Relaxed structures from a DFT study of SiH3Cl adsorbed on Si-terminated NiSi2(111) precovered with 15.6 Si per nm²

They can include metastable forms and reference structures, such as a clean host or a free molecule. Learned potentials proposed many of the starting structures, and made any amorphous part.

A slab (ClH3Ni36Si91), relaxed in rev-vdW-DF2 with the first 54 atoms held:
131
Lattice="11.5344 0 0 -5.7672 9.9891 0 0 0 32.5" pbc="T T F"
Si 0 2.22 6
Si 3.845 2.22 6
Si 7.69 2.22 6
Si -1.922 5.55 6
Si 1.922 5.55 6
Si 5.767 5.55 6
Si -3.845 8.879 6
Si 0 8.879 6
Si 3.845 8.879 6
Ni 1.922 1.11 6.785
Ni 5.767 1.11 6.785
Ni 9.612 1.11 6.785
Ni 0 4.44 6.785
Ni 3.845 4.44 6.785
Ni 7.69 4.44 6.785
Ni -1.922 7.769 6.785
Ni 1.922 7.769 6.785
Ni 5.767 7.769 6.785
Si 0 0 7.57
Si 3.845 0 7.57
Si 7.69 0 7.57
Si -1.922 3.33 7.57
Si 1.922 3.33 7.57
Si 5.767 3.33 7.57
Si -3.845 6.659 7.57
Si 0 6.659 7.57
Si 3.845 6.659 7.57
Si 1.922 1.11 9.139
Si 5.767 1.11 9.139
Si 9.612 1.11 9.139
Si 0 4.44 9.139
Si 3.845 4.44 9.139
Si 7.69 4.44 9.139
Si -1.922 7.769 9.139
Si 1.922 7.769 9.139
Si 5.767 7.769 9.139
Ni 0 0 9.924
Ni 3.845 0 9.924
Ni 7.69 0 9.924
Ni -1.922 3.33 9.924
Ni 1.922 3.33 9.924
Ni 5.767 3.33 9.924
Ni -3.845 6.659 9.924
Ni 0 6.659 9.924
Ni 3.845 6.659 9.924
Si 0 2.22 10.709
Si 3.845 2.22 10.709
Si 7.69 2.22 10.709
Si -1.922 5.55 10.709
Si 1.922 5.55 10.709
Si 5.767 5.55 10.709
Si -3.845 8.879 10.709
Si 0 8.879 10.709
Si 3.845 8.879 10.709
Si -1.899 3.316 12.276
Si 1.946 3.316 12.278
Si 5.79 3.316 12.279
Si -3.821 6.646 12.278
Si 0.024 6.646 12.275
Si 3.868 6.646 12.278
Si -5.744 9.976 12.277
Si -1.899 9.976 12.278
Si 1.945 9.976 12.278
Ni 0.022 2.207 13.066
Ni 3.868 2.206 13.07
Ni 7.712 2.207 13.068
Ni -1.898 5.536 13.061
Ni 1.944 5.537 13.066
Ni 5.79 5.536 13.069
Ni -3.821 8.866 13.066
Ni 0.022 8.865 13.066
Ni 3.867 8.866 13.067
Si 1.944 1.096 13.863
Si 5.791 1.095 13.863
Si 9.635 1.097 13.864
Si 0.023 4.426 13.864
Si 3.866 4.428 13.861
Si 7.716 4.427 13.859
Si -1.899 7.754 13.861
Si 1.945 7.756 13.863
Si 5.791 7.757 13.862
Si 0.039 2.197 15.418
Si 3.884 2.196 15.424
Si 7.729 2.197 15.419
Si -1.879 5.525 15.411
Si 1.96 5.528 15.417
Si 5.807 5.527 15.42
Si -3.803 8.857 15.418
Si 0.038 8.855 15.417
Si 3.884 8.857 15.419
Ni 1.968 1.083 16.225
Ni 5.815 1.08 16.225
Ni 9.658 1.084 16.227
Ni 0.047 4.412 16.227
Ni 3.888 4.415 16.222
Ni 7.742 4.416 16.218
Ni -1.875 7.737 16.222
Ni 1.967 7.744 16.225
Ni 5.816 7.743 16.223
Si -1.878 3.305 16.972
Si 1.965 3.304 16.97
Si 5.813 3.307 16.951
Si -3.801 6.635 16.968
Si 0.043 6.633 16.972
Si 3.888 6.638 16.965
Si -5.726 9.964 16.971
Si -1.881 9.959 16.965
Si 1.966 9.964 16.972
Si 1.869 1.137 18.641
Si 5.72 1.123 18.638
Si 9.562 1.138 18.64
Si -0.052 4.467 18.64
Si 3.785 4.47 18.634
Si 7.658 4.476 18.63
Si -1.972 7.783 18.635
Si 1.866 7.798 18.638
Si 5.725 7.797 18.635
Si 5.732 3.355 19.531
Si 3.796 0.013 19.57
Si 7.647 0.022 19.6
Si 11.487 0.023 19.596
Si 1.872 3.353 19.592
Si 9.568 3.353 19.602
Si -0.046 6.682 19.601
Si 3.799 6.691 19.577
Si 7.645 6.684 19.604
H 3.774 4.627 22.085
Cl 4.431 1.873 22.753
H 6.052 4.29 22.914
Si 4.623 3.915 23.08
H 4.157 4.195 24.464

A slab (ClH3Ni36Si91), relaxed in rev-vdW-DF2 with the first 54 atoms held:
131
Lattice="11.5344 0 0 -5.7672 9.9891 0 0 0 32.5" pbc="T T F"
Si 0 2.22 6
Si 3.845 2.22 6
Si 7.69 2.22 6
Si -1.922 5.55 6
Si 1.922 5.55 6
Si 5.767 5.55 6
Si -3.845 8.879 6
Si 0 8.879 6
Si 3.845 8.879 6
Ni 1.922 1.11 6.785
Ni 5.767 1.11 6.785
Ni 9.612 1.11 6.785
Ni 0 4.44 6.785
Ni 3.845 4.44 6.785
Ni 7.69 4.44 6.785
Ni -1.922 7.769 6.785
Ni 1.922 7.769 6.785
Ni 5.767 7.769 6.785
Si 0 0 7.57
Si 3.845 0 7.57
Si 7.69 0 7.57
Si -1.922 3.33 7.57
Si 1.922 3.33 7.57
Si 5.767 3.33 7.57
Si -3.845 6.659 7.57
Si 0 6.659 7.57
Si 3.845 6.659 7.57
Si 1.922 1.11 9.139
Si 5.767 1.11 9.139
Si 9.612 1.11 9.139
Si 0 4.44 9.139
Si 3.845 4.44 9.139
Si 7.69 4.44 9.139
Si -1.922 7.769 9.139
Si 1.922 7.769 9.139
Si 5.767 7.769 9.139
Ni 0 0 9.924
Ni 3.845 0 9.924
Ni 7.69 0 9.924
Ni -1.922 3.33 9.924
Ni 1.922 3.33 9.924
Ni 5.767 3.33 9.924
Ni -3.845 6.659 9.924
Ni 0 6.659 9.924
Ni 3.845 6.659 9.924
Si 0 2.22 10.709
Si 3.845 2.22 10.709
Si 7.69 2.22 10.709
Si -1.922 5.55 10.709
Si 1.922 5.55 10.709
Si 5.767 5.55 10.709
Si -3.845 8.879 10.709
Si 0 8.879 10.709
Si 3.845 8.879 10.709
Si -1.899 3.317 12.277
Si 1.945 3.316 12.278
Si 5.79 3.317 12.277
Si -3.821 6.646 12.278
Si 0.023 6.646 12.28
Si 3.868 6.647 12.278
Si -5.743 9.975 12.274
Si -1.899 9.975 12.278
Si 1.946 9.976 12.279
Ni 0.022 2.203 13.061
Ni 3.867 2.206 13.067
Ni 7.713 2.207 13.066
Ni -1.899 5.537 13.069
Ni 1.944 5.537 13.07
Ni 5.79 5.537 13.067
Ni -3.824 8.867 13.065
Ni 0.022 8.866 13.071
Ni 3.87 8.868 13.064
Si 1.944 1.097 13.863
Si 5.791 1.099 13.862
Si 9.636 1.097 13.864
Si 0.022 4.421 13.858
Si 3.869 4.426 13.862
Si 7.712 4.426 13.864
Si -1.902 7.757 13.862
Si 1.949 7.758 13.858
Si 5.791 7.757 13.865
Si 0.039 2.192 15.412
Si 3.883 2.196 15.418
Si 7.729 2.198 15.418
Si -1.883 5.526 15.421
Si 1.962 5.527 15.42
Si 5.807 5.527 15.419
Si -3.807 8.858 15.417
Si 0.04 8.857 15.424
Si 3.89 8.859 15.415
Ni 1.967 1.083 16.226
Ni 5.814 1.085 16.224
Ni 9.659 1.084 16.228
Ni 0.047 4.402 16.215
Ni 3.889 4.413 16.224
Ni 7.736 4.413 16.227
Ni -1.88 7.745 16.224
Ni 1.978 7.747 16.217
Ni 5.816 7.743 16.228
Si 0.048 6.631 16.936
Si -1.881 3.304 16.971
Si 1.966 3.303 16.969
Si 5.809 3.306 16.972
Si -3.803 6.634 16.974
Si 3.89 6.634 16.968
Si -5.725 9.965 16.975
Si -1.88 9.967 16.969
Si 1.966 9.967 16.969
Si 1.864 1.141 18.639
Si 5.716 1.141 18.639
Si 9.563 1.139 18.642
Si -0.054 4.44 18.627
Si 3.791 4.465 18.637
Si 7.64 4.467 18.641
Si -1.998 7.81 18.639
Si 1.887 7.809 18.628
Si 5.716 7.801 18.641
Si -0.052 6.679 19.491
Si 3.793 0.036 19.587
Si 7.642 0.031 19.594
Si 11.486 0.026 19.602
Si 1.875 3.355 19.601
Si 5.718 3.357 19.596
Si 9.561 3.353 19.604
Si 3.8 6.684 19.59
Si 7.634 6.683 19.602
H 1.744 7.849 22.152
H 0.77 5.668 22.692
Cl -1.101 7.902 22.77
Si 0.802 7.114 23.04
H 1.165 7.308 24.469

A slab (ClH3Ni36Si91), relaxed in rev-vdW-DF2 with the first 54 atoms held:
131
Lattice="11.5344 0 0 -5.7672 9.9891 0 0 0 32.5" pbc="T T F"
Si 0 2.22 6
Si 3.845 2.22 6
Si 7.69 2.22 6
Si -1.922 5.55 6
Si 1.922 5.55 6
Si 5.767 5.55 6
Si -3.845 8.879 6
Si 0 8.879 6
Si 3.845 8.879 6
Ni 1.922 1.11 6.785
Ni 5.767 1.11 6.785
Ni 9.612 1.11 6.785
Ni 0 4.44 6.785
Ni 3.845 4.44 6.785
Ni 7.69 4.44 6.785
Ni -1.922 7.769 6.785
Ni 1.922 7.769 6.785
Ni 5.767 7.769 6.785
Si 0 0 7.57
Si 3.845 0 7.57
Si 7.69 0 7.57
Si -1.922 3.33 7.57
Si 1.922 3.33 7.57
Si 5.767 3.33 7.57
Si -3.845 6.659 7.57
Si 0 6.659 7.57
Si 3.845 6.659 7.57
Si 1.922 1.11 9.139
Si 5.767 1.11 9.139
Si 9.612 1.11 9.139
Si 0 4.44 9.139
Si 3.845 4.44 9.139
Si 7.69 4.44 9.139
Si -1.922 7.769 9.139
Si 1.922 7.769 9.139
Si 5.767 7.769 9.139
Ni 0 0 9.924
Ni 3.845 0 9.924
Ni 7.69 0 9.924
Ni -1.922 3.33 9.924
Ni 1.922 3.33 9.924
Ni 5.767 3.33 9.924
Ni -3.845 6.659 9.924
Ni 0 6.659 9.924
Ni 3.845 6.659 9.924
Si 0 2.22 10.709
Si 3.845 2.22 10.709
Si 7.69 2.22 10.709
Si -1.922 5.55 10.709
Si 1.922 5.55 10.709
Si 5.767 5.55 10.709
Si -3.845 8.879 10.709
Si 0 8.879 10.709
Si 3.845 8.879 10.709
Si -1.899 3.316 12.278
Si 1.945 3.316 12.279
Si 5.79 3.317 12.277
Si -3.821 6.646 12.275
Si 0.023 6.646 12.279
Si 3.868 6.646 12.278
Si -5.744 9.976 12.276
Si -1.9 9.976 12.277
Si 1.945 9.976 12.278
Ni 0.022 2.206 13.068
Ni 3.867 2.206 13.068
Ni 7.712 2.207 13.067
Ni -1.9 5.537 13.067
Ni 1.945 5.536 13.07
Ni 5.791 5.538 13.064
Ni -3.823 8.865 13.062
Ni 0.022 8.866 13.067
Ni 3.869 8.866 13.065
Si 1.945 1.094 13.862
Si 5.79 1.097 13.864
Si 9.634 1.096 13.863
Si 0.022 4.426 13.863
Si 3.87 4.426 13.86
Si 7.712 4.426 13.863
Si -1.901 7.756 13.862
Si 1.946 7.758 13.861
Si 5.791 7.756 13.863
Si 0.04 2.196 15.421
Si 3.884 2.196 15.419
Si 7.729 2.197 15.419
Si -1.883 5.527 15.42
Si 1.962 5.526 15.423
Si 5.809 5.528 15.415
Si -3.805 8.855 15.413
Si 0.039 8.856 15.419
Si 3.886 8.857 15.416
Ni 1.969 1.078 16.222
Ni 5.813 1.083 16.227
Ni 9.659 1.082 16.225
Ni 0.045 4.412 16.226
Ni 3.896 4.414 16.219
Ni 7.735 4.413 16.226
Ni -1.878 7.743 16.224
Ni 1.971 7.745 16.22
Ni 5.816 7.743 16.226
Si -1.881 3.303 16.97
Si 1.968 3.303 16.958
Si 5.81 3.305 16.971
Si -3.802 6.634 16.973
Si 0.043 6.636 16.962
Si 3.89 6.636 16.963
Si -5.725 9.964 16.971
Si -1.879 9.964 16.971
Si 1.965 9.965 16.971
Si 1.869 1.122 18.635
Si 5.715 1.137 18.639
Si 9.562 1.131 18.639
Si -0.06 4.465 18.64
Si 3.802 4.468 18.631
Si 7.634 4.47 18.639
Si -1.985 7.801 18.638
Si 1.875 7.802 18.633
Si 5.723 7.801 18.637
Si 3.797 0.025 19.599
Si 7.641 0.025 19.597
Si 11.486 0.024 19.603
Si 1.878 3.347 19.55
Si 5.719 3.353 19.598
Si 9.557 3.35 19.587
Si -0.052 6.69 19.562
Si 3.803 6.687 19.576
Si 7.64 6.684 19.603
H 2.993 4.718 22.48
H 1.76 6.83 22.491
Cl 0.109 4.449 22.715
Si 1.872 5.476 23.099
H 2.037 5.564 24.574

A slab (ClH3Ni36Si91), relaxed in rev-vdW-DF2 with the first 54 atoms held:
131
Lattice="11.5344 0 0 -5.7672 9.9891 0 0 0 32.5" pbc="T T F"
Si 0 2.22 6
Si 3.845 2.22 6
Si 7.69 2.22 6
Si -1.922 5.55 6
Si 1.922 5.55 6
Si 5.767 5.55 6
Si -3.845 8.879 6
Si 0 8.879 6
Si 3.845 8.879 6
Ni 1.922 1.11 6.785
Ni 5.767 1.11 6.785
Ni 9.612 1.11 6.785
Ni 0 4.44 6.785
Ni 3.845 4.44 6.785
Ni 7.69 4.44 6.785
Ni -1.922 7.769 6.785
Ni 1.922 7.769 6.785
Ni 5.767 7.769 6.785
Si 0 0 7.57
Si 3.845 0 7.57
Si 7.69 0 7.57
Si -1.922 3.33 7.57
Si 1.922 3.33 7.57
Si 5.767 3.33 7.57
Si -3.845 6.659 7.57
Si 0 6.659 7.57
Si 3.845 6.659 7.57
Si 1.922 1.11 9.139
Si 5.767 1.11 9.139
Si 9.612 1.11 9.139
Si 0 4.44 9.139
Si 3.845 4.44 9.139
Si 7.69 4.44 9.139
Si -1.922 7.769 9.139
Si 1.922 7.769 9.139
Si 5.767 7.769 9.139
Ni 0 0 9.924
Ni 3.845 0 9.924
Ni 7.69 0 9.924
Ni -1.922 3.33 9.924
Ni 1.922 3.33 9.924
Ni 5.767 3.33 9.924
Ni -3.845 6.659 9.924
Ni 0 6.659 9.924
Ni 3.845 6.659 9.924
Si 0 2.22 10.709
Si 3.845 2.22 10.709
Si 7.69 2.22 10.709
Si -1.922 5.55 10.709
Si 1.922 5.55 10.709
Si 5.767 5.55 10.709
Si -3.845 8.879 10.709
Si 0 8.879 10.709
Si 3.845 8.879 10.709
Si -1.9 3.316 12.277
Si 1.945 3.316 12.276
Si 5.79 3.316 12.277
Si -3.822 6.646 12.277
Si 0.023 6.646 12.279
Si 3.867 6.646 12.278
Si -5.745 9.976 12.276
Si -1.899 9.975 12.277
Si 1.945 9.976 12.279
Ni 0.023 2.206 13.063
Ni 3.866 2.206 13.064
Ni 7.713 2.206 13.067
Ni -1.9 5.536 13.067
Ni 1.944 5.536 13.068
Ni 5.789 5.537 13.067
Ni -3.823 8.867 13.064
Ni 0.023 8.866 13.069
Ni 3.867 8.866 13.068
Si 1.944 1.097 13.863
Si 5.789 1.098 13.861
Si 9.636 1.097 13.862
Si 0.023 4.424 13.862
Si 3.868 4.425 13.863
Si 7.712 4.426 13.864
Si -1.902 7.756 13.86
Si 1.946 7.755 13.862
Si 5.791 7.756 13.863
Si 0.04 2.196 15.413
Si 3.882 2.197 15.415
Si 7.729 2.197 15.419
Si -1.883 5.526 15.419
Si 1.961 5.525 15.42
Si 5.805 5.527 15.418
Si -3.807 8.858 15.415
Si 0.039 8.856 15.422
Si 3.885 8.857 15.42
Ni 1.967 1.083 16.226
Ni 5.811 1.085 16.221
Ni 9.661 1.084 16.223
Ni 0.046 4.408 16.222
Ni 3.89 4.411 16.224
Ni 7.735 4.413 16.227
Ni -1.88 7.743 16.22
Ni 1.97 7.741 16.225
Ni 5.814 7.744 16.225
Si -1.881 3.305 16.97
Si 1.965 3.304 16.972
Si 5.809 3.305 16.971
Si -3.803 6.634 16.971
Si 0.041 6.632 16.959
Si 3.89 6.633 16.968
Si -5.724 9.964 16.972
Si -1.881 9.964 16.965
Si 1.966 9.966 16.961
Si 1.866 1.141 18.638
Si 5.713 1.143 18.634
Si 9.574 1.142 18.636
Si -0.048 4.452 18.635
Si 3.794 4.46 18.637
Si 7.641 4.466 18.64
Si -1.981 7.798 18.633
Si 1.878 7.794 18.639
Si 5.723 7.8 18.638
Si 3.793 0.028 19.58
Si 7.649 0.03 19.56
Si 11.49 0.024 19.603
Si 1.878 3.353 19.604
Si 5.722 3.355 19.598
Si 9.566 3.354 19.599
Si -0.049 6.676 19.554
Si 3.806 6.68 19.581
Si 7.643 6.683 19.599
H 5.952 0.155 22.491
H -1.056 8.037 22.479
Cl 1.826 7.757 22.727
Si 0.066 8.792 23.101
H -0.105 8.884 24.574

A slab (ClH3Ni36Si91), relaxed in rev-vdW-DF2 with the first 54 atoms held:
131
Lattice="11.5344 0 0 -5.7672 9.9891 0 0 0 32.5" pbc="T T F"
Si 0 2.22 6
Si 3.845 2.22 6
Si 7.69 2.22 6
Si -1.922 5.55 6
Si 1.922 5.55 6
Si 5.767 5.55 6
Si -3.845 8.879 6
Si 0 8.879 6
Si 3.845 8.879 6
Ni 1.922 1.11 6.785
Ni 5.767 1.11 6.785
Ni 9.612 1.11 6.785
Ni 0 4.44 6.785
Ni 3.845 4.44 6.785
Ni 7.69 4.44 6.785
Ni -1.922 7.769 6.785
Ni 1.922 7.769 6.785
Ni 5.767 7.769 6.785
Si 0 0 7.57
Si 3.845 0 7.57
Si 7.69 0 7.57
Si -1.922 3.33 7.57
Si 1.922 3.33 7.57
Si 5.767 3.33 7.57
Si -3.845 6.659 7.57
Si 0 6.659 7.57
Si 3.845 6.659 7.57
Si 1.922 1.11 9.139
Si 5.767 1.11 9.139
Si 9.612 1.11 9.139
Si 0 4.44 9.139
Si 3.845 4.44 9.139
Si 7.69 4.44 9.139
Si -1.922 7.769 9.139
Si 1.922 7.769 9.139
Si 5.767 7.769 9.139
Ni 0 0 9.924
Ni 3.845 0 9.924
Ni 7.69 0 9.924
Ni -1.922 3.33 9.924
Ni 1.922 3.33 9.924
Ni 5.767 3.33 9.924
Ni -3.845 6.659 9.924
Ni 0 6.659 9.924
Ni 3.845 6.659 9.924
Si 0 2.22 10.709
Si 3.845 2.22 10.709
Si 7.69 2.22 10.709
Si -1.922 5.55 10.709
Si 1.922 5.55 10.709
Si 5.767 5.55 10.709
Si -3.845 8.879 10.709
Si 0 8.879 10.709
Si 3.845 8.879 10.709
Si -1.899 3.316 12.279
Si 1.945 3.316 12.277
Si 5.791 3.316 12.278
Si -3.821 6.645 12.279
Si 0.023 6.646 12.279
Si 3.869 6.646 12.276
Si -5.744 9.975 12.277
Si -1.899 9.976 12.278
Si 1.946 9.976 12.274
Ni 0.022 2.205 13.067
Ni 3.868 2.207 13.067
Ni 7.713 2.204 13.066
Ni -1.9 5.536 13.071
Ni 1.946 5.537 13.066
Ni 5.79 5.536 13.068
Ni -3.822 8.865 13.068
Ni 0.025 8.868 13.065
Ni 3.866 8.866 13.061
Si 1.946 1.097 13.863
Si 5.791 1.097 13.865
Si 9.635 1.094 13.862
Si 0.025 4.425 13.861
Si 3.867 4.426 13.864
Si 7.712 4.423 13.861
Si -1.896 7.758 13.859
Si 1.946 7.756 13.863
Si 5.787 7.757 13.858
Si 0.038 2.196 15.418
Si 3.884 2.197 15.419
Si 7.73 2.193 15.418
Si -1.882 5.526 15.424
Si 1.963 5.526 15.417
Si 5.806 5.526 15.42
Si -3.806 8.856 15.42
Si 0.043 8.858 15.416
Si 3.881 8.856 15.411
Ni 1.968 1.083 16.226
Ni 5.815 1.083 16.228
Ni 9.658 1.078 16.224
Ni 0.048 4.412 16.222
Ni 3.892 4.413 16.228
Ni 7.736 4.406 16.223
Ni -1.869 7.747 16.218
Ni 1.97 7.742 16.227
Ni 5.806 7.745 16.217
Si -3.802 6.636 16.941
Si -1.877 3.301 16.965
Si 1.965 3.305 16.971
Si 5.809 3.304 16.973
Si 0.044 6.634 16.968
Si 3.886 6.633 16.972
Si -5.725 9.964 16.969
Si -1.879 9.967 16.969
Si 1.965 9.963 16.974
Si 1.869 1.135 18.638
Si 5.72 1.135 18.642
Si 9.561 1.128 18.637
Si 7.635 4.445 18.636
Si -0.045 4.465 18.637
Si 3.796 4.467 18.641
Si -1.96 7.804 18.63
Si 1.873 7.797 18.64
Si 5.692 7.808 18.631
Si 7.634 6.684 19.504
Si 3.798 0.028 19.593
Si 7.644 0.023 19.602
Si 11.487 0.027 19.602
Si 5.716 3.349 19.601
Si 9.571 3.347 19.576
Si 1.878 3.352 19.596
Si -0.043 6.681 19.588
Si 3.793 6.682 19.604
H -1.997 7.658 22.153
H -4.372 7.74 22.733
Cl 8.346 5.078 22.789
Si -3.055 7.131 23.058
H -2.697 7.377 24.481
